| Compound | Space group | Case | Method | Remark | Result |
|---|---|---|---|---|---|
| amorphous SiO2 film surface with an areal OH density of 4.1/nm² | - | reaction [C8H11O2Si]* + Ru(tmm)(CO)3 → [C8H11O2Si]Ru(tmm)(CO)2* + CO (Ru(tmm)(CO)3 = tricarbonyl(trimethylenemethane)ruthenium) at a full inhibitor layer of trimethoxy(phenyl)silane (bound by SiPh(OMe)3 + H* → SiC8H11O2* + CH4O; 2.1 per nm²), simulation cell cross-section 1.45 nm² | optB88-vdW//r²SCAN+rVV10 | not checked against measurements; an unconfirmed saddle; one patch of a glass that a learned potential made; the slab has a lower form | transition-state energy (relative to the separated reactants) 0.89 eV; activation barrier (from the adsorbed state) 1.73 eV |
| diamond cubic Si | Fd-3m | interstitial O next to interstitial O, charge 0, Cs symmetry, atom: the other of the defect's two O, with 2 Si as neighbours | r2SCAN | - | bond angle Si-O-Si 133 degrees |
| MoSi2 | I4/mmm | free-standing 0.68 nm thick (110) film, 3 atomic layers, with 5.6 H atoms/nm² adsorbed in an ordered layer on the top face, 300 K, current along [1-10] | PBEsol on rescaled r²SCAN geometries | not checked against measurements | ballistic conductance per width 3.34 G₀/nm; ballistic conductance per cross-sectional area 0.381 ×10¹⁵ S/m²; ratio to the bulk's ballistic conductance per area 3.13; ratio to the bulk's conductivity (at the same constant relaxation time) 2.09; ratio to the clean film's ballistic conductance (along the same crystal direction) 0.586 |
| amorphous In-Zn-O with In:Zn = 1:2 | - | Zn atom (neighbours O at 1.92, 1.97 and 2.00 Å; H at 1.75 Å; nearest metal In at 2.78 Å; 1.75 Å from the defect) at an O vacancy holding one H (charge +1; as H on metal; the missing O was bonded to 2 In and 2 Zn; nearest metals Zn at 2.0 Å, Zn at 2.1 Å, In at 2.1 Å, In at 2.4 Å and Zn at 3.4 Å) | LAK ΔSCF on r²SCAN geometries | not checked against measurements; a learned potential made the glass; without the cell's charged background, about 0.2 eV higher per unit of positive charge | core-level Zn 2p binding-energy shift (relative to its element's mean in the defect-free film) 0.49 eV |
| CsCl-type OsAl(110) with 7.9 O atoms per nm², deposited at random and annealed | - | mean of 2 samples, 102 Å² surface cell | r2SCAN | not checked against measurements; the bare face reconstructs in this cell | fraction of reflected electrons that keep their in-plane wavevector 0.61; fraction of electrons reflected into another band 0.37 |
| amorphous InGaZnO4 of low density (5.53 g/cm³) | - | In atom (bonded to 6 O; 3.86 Å from the defect) at interstitial H (charge +1; as a hydroxyl; nearest metals Ga at 2.4 Å, Ga at 2.5 Å, In at 2.7 Å, Ga at 2.8 Å and In at 3.5 Å) | r2SCAN | not checked against measurements; a learned potential made the glass; without the cell's charged background, about 0.2 eV higher per unit of positive charge; with the core hole its sign may differ | initial-state In 1s binding-energy shift (relative to its element's mean in the defect-free film) 0.22 eV; initial-state In 1s binding-energy shift (relative to the same atom without the defect) 0.08 eV |
| polar orthorhombic (Pca21) HfO2 with Sr on 3.12% of the cation sites and compensating vacancies on 1.56% of the O sites | - | (001) film at -1% biaxial strain, one quasi-random Hf31SrO63 cell, uniform polarization reversal with the polar and spacer layers swapping roles | LDA | not checked against measurements | switching barrier 77.3 meV per formula unit; energy of the reversed state relative to the start, with the dopants left in place 26.3 meV per formula unit; spontaneous polarization (half the charge switched along c) 54.9 μC/cm² |
| Al3Sc(111)/Ti(0001) coincidence interface containing interstitial hydrogen | - | areal solute density 1/0.87 nm⁻², commensurate 1:4 surface cells, θ = 0°, ε(Ti) = -1.6%, -1.6% | RPBE | not checked against measurements; an idealized interface, with no sites tried inside the Ti | segregation energy from an interstitial site in bulk Al3Sc (negative if bound) (most stable site) -1.34 eV |
| an adatom of K on free-standing monolayer 1T-ZrS2 | - | - | r²SCAN+rVV10 | depends on the cell's size; not checked against measurements | formation energy when neutral (from bcc K) -2.17 eV |
| amorphous In-Ga-Zn-O (In:Ga:Zn = 2:1:1) | - | In atom (bonded to 6 O; 3.85 Å from the defect) at interstitial H (charge -1; as H on metal; nearest metals In at 1.8 Å, Zn at 2.0 Å, In at 2.8 Å, In at 2.9 Å and Ga at 2.9 Å) | r2SCAN | such values missed their lab check, which had only other elements; a learned potential made the glass; usually not the lowest form at this charge | quadrupole coupling C_Q of ¹¹⁵In 204 MHz; field-gradient asymmetry η 0.66 |
| Ru(0001)-p(2×2)-O (θ = 1/4, hcp sites) | - | Cl atom (bonded to Ta; one of 2 alike) of intact adsorbed TaCl5, coverage 0.99 × 10¹⁴ cm⁻² | RPBE ΔSCF on r²SCAN+rVV10 geometries | not checked against measurements | core-level Cl 2p3/2 binding-energy shift (relative to Cl bonded to Ta in gaseous TaCl5, 2.27 Å from its heavy neighbour, after adding the adsorbate-free surface's work function) -3.14 eV |
| (100) surface of Si0.5Ge0.5 in the 2×1 reconstruction with one H at each end of every dimer | - | etch step (*Si)SiH3 + *Ge-H → *Si + *Ge + SiH4(g) (SiH4 leaving, with a neighbour's H; once the site has reacted with 2 H2), Si site with initial bond lengths Si–H 1.48, 1.48, 1.49 Å and Si–Si 2.35 Å, 2.35 Å bond cleaved, 1.22 nm² cell | rev-vdW-DF2//r²SCAN+rVV10 | r2SCAN+rVV10 missed its lab check on barriers; one random arrangement of the alloy | activation barrier 1.43 eV |
| CH3CH(CH2)CH3-covered Al-terminated θ-CuAl2(001) | - | cell cross-section 1.46 nm^2 | optB88-vdW//rev-vdW-DF2 | not checked against measurements | mean formation energy per adsorbate (0.7 per nm², against CH4(g) and H2(g)) 1.86 eV; mean formation energy per adsorbate (1.4 per nm², against CH4(g) and H2(g)) 1.81 eV; mean formation energy per adsorbate (2.7 per nm², against CH4(g) and H2(g)) 1.75 eV |
| the Σ5 (430)/(100)[001] asymmetric tilt grain boundary in diamond-cubic Ge | - | - | r2SCAN | from thin grains and few k-points, so it can be tenths of an eV off; the two grains' band edges are offset, which narrows the gap | calculated band gap 0.70 eV |
| EtOH adsorbed on bare bixbyite Y2O3(111) | - | 0.52 intact molecules per nm² | r²SCAN+rVV10 | at best metastable, as a reacted form is lower in r2SCAN+rVV10 | adsorption energy (negative if bound) -1.32 eV |
| TiCl4 on clean RuAl(110) | - | coverage 1.00 per nm², reacted: split into TiCl3 (on Al and Ru) and Cl (on Al and Ru), 1 Ti-Cl bond opened | r²SCAN+rVV10 | this method missed its lab check; other products may be lower | reactive adsorption energy from the gas (negative if exothermic) -3.16 eV |
| clean (001) face of HfO2 in the monoclinic phase | - | surface O atom (bonded to 2 Hf, and to Al of the adsorbate; 0.1 Å above the adsorbate-free surface's top heavy atom; O-Hf 2.02 to 2.22 Å, O-adsorbate Al 1.81 Å) beside reacted AlMe3 (split into C2H6Al (on Hf and O) and CH3 (on Hf)), coverage 0.95 × 10¹⁴ cm⁻² | r²SCAN on r²SCAN+rVV10 geometries | the surface is metastable, as it has a lower form; other products may be lower | Bader charge of O (ground state) -1.44 e; Bader charge of O (with the core hole, counting its charge) -0.85 e |
| Co(iPr-dad) adsorbed on Al/Co-terminated CoAl(110) | - | iPr-dad: 1,4-diisopropyl-1,4-diazabutadiene | rev-vdW-DF2 | this method missed its lab check | formation energy (against Co(s), CH4(g), NH3(g) and H2(g)) 6.48 eV |
| gaseous TeOCl2 | - | name: dichlorooxotellurium | r²SCAN-D4//ωB97X-D3(BJ) | not checked against measurements | vertical ionization energy 10.51 eV; adiabatic ionization energy 10.24 eV; vertical electron affinity 0.95 eV; anion vertical detachment energy 3.90 eV |
| Σ83 (735)[11-2] symmetric tilt grain boundary in fluorite CoSi2 | - | - | PBEsol + Landauer transport | the same calculation in r2SCAN missed its lab check on pure metals' clean boundaries; may depend on the cell's size | specific resistance 1.55 fΩ m²; mean electron reflection probability 55.9 %; Landauer conductance per area 0.3613 ×10¹⁵ S/m² |
| dissociation of SiH2N(C(CH3)(NCH3))(CH3)* into Me-amd* and SiH2* on Ni(111) | - | Me-amd: N,N'-dimethylacetamidinate | optB88-vdW//rev-vdW-DF2 | the same calculation in rev-vdW-DF2 missed its lab check | activation barrier from the adsorbed reactant 0.33 eV |
| 4H-SiC | - | In substituting for C, polytype 4H, C h-site, defect charge +2, spin 2S = 3 | r2SCAN | - | displacement of In from the lattice site 0.04 Å |
| coherent rutile TiO2/HfO2 multilayer with periodic (100) stacking | - | P2 structure, 3/1 cation layers per period, no external stress, axes as in undistorted rutile | PBEsol on r²SCAN+rVV10 geometries | not checked against measurements | mean Born effective charge of Ti along a 5.73 e; mean Born effective charge of Ti along b 6.07 e; mean Born effective charge of Ti along c 7.08 e; mean Born effective charge of Hf along a 6.79 e; mean Born effective charge of Hf along b 5.95 e; mean Born effective charge of Hf along c 6.14 e |
| isolated Ca⁰–Cs⁰ atom pair | - | spin treatment: unrestricted, state: lowest found | scalar-relativistic r²SCAN | - | expectation value of S² (0.6 Å apart) 0.76; expectation value of S² (0.7 Å apart) 0.75; expectation value of S² (0.8 Å apart) 0.75; expectation value of S² (0.9 Å apart) 0.76; expectation value of S² (1 Å apart) 3.76; expectation value of S² (1.1 Å apart) 8.76 |
| the gas-phase reaction InCl2(NH2) → InCl2 + NH2 | - | - | a collision-limit estimate on r²SCAN-D4//PBE0-D3(BJ) | not checked against measurements | log10 of an upper bound on the high-pressure rate constant in s⁻¹ (200 °C) -11.4; log10 of an upper bound on the high-pressure rate constant in s⁻¹ (300 °C) -6.3; log10 of an upper bound on the high-pressure rate constant in s⁻¹ (400 °C) -2.8 |
| gaseous GaH2(OtBu) | - | name: (tert-butoxo)dihydridogallium | binary-encounter-Bethe (BEB) theory on Hartree-Fock orbitals with an ωB97M-V threshold | not checked against measurements | total electron-impact ionization cross section at 70 eV 15.4 Å²; total electron-impact ionization cross section at 100 eV 15.2 Å²; total electron-impact ionization cross section at 200 eV 12.4 Å²; total electron-impact ionization cross section at 500 eV 7.54 Å²; total electron-impact ionization cross section at 1000 eV 4.67 Å² |
| amorphous Ga-Zn-O with Ga:Zn = 5:1 | - | Ga atom (bonded to 4 O at 1.81 to 1.85 Å), pristine, quenched model 1 | LAK on r²SCAN geometries | such values missed their lab check; a learned potential made the glass | quadrupole coupling C_Q of ⁷¹Ga -9.8 MHz |
| the gas-phase dissociative electron attachment e⁻ + WF3Cl3 → WF2Cl3 + F⁻ | - | - | PBE0-D3(BJ)//ωB97X-D3(BJ) | not checked against measurements | thermochemical threshold energy at 0 K 0.80 eV |
| Si–O bond-breaking reaction of the SiO2 model cluster SiF3-OSi(OH)3 with HF and HCl in water | - | 1 M pre-complexed etchant, +3 explicit H2O, associative route | B3LYP-D4/C-PCM | this method missed its lab check | Gibbs energy rise at 25 °C (between the two points that set ωB97M-V's barrier) 29.3 kJ/mol |
| the gas-phase reaction SeBr2 + H2O → SeBr(OH) + HBr | - | - | transition-state theory on r²SCAN-D4//PBE0-D3(BJ) | not checked against measurements; the barrier from the reactants' complex may be much higher | log10 of the rate per molecule in s⁻¹ under 100 Pa of the co-reactant (200 °C) -5.8; log10 of the rate per molecule in s⁻¹ under 100 Pa of the co-reactant (300 °C) -4.3; log10 of the rate per molecule in s⁻¹ under 100 Pa of the co-reactant (400 °C) -3.3 |
| C at the Σ19 (331)[1-10] symmetric tilt grain boundary in fcc Cu | - | one solute atom per 1.11 nm² | PBEsol | only its sign in r2SCAN was checked against measurements | Rice-Wang change in the work of separation per solute atom (negative if embrittling) (solute at its most stable site on either fracture surface) 0.37 eV |
| vacancy-compensated Y-doped ZrO2 in the antipolar Pbca structure, 6.25% Y on cation sites, 1.56% V_O on O sites | - | Zr30Y2O63 SQS supercell, one configuration, matched to the polar phase's (111) plane at -2% biaxial strain, own lowest-energy orientation | HSE06 on r²SCAN+rVV10 geometries | not checked against measurements | calculated band gap (counting any defect levels) 4.79 eV |